First-principles data

Al$_{3}$InNP$_{3}$ in Cm, #8
functional: PBE0
In$_{4}$NP$_{3}$–Al$_{4}$NP$_{3}$ mixing energy (Cm endmembers as reference): -34.99 meV per atom

Al$_{2}$In$_{2}$NP$_{3}$ in Cm, #8
functional: SOGGA
In$_{4}$NP$_{3}$–Al$_{4}$NP$_{3}$ mixing energy (Cm endmembers as reference): 45.10 meV per atom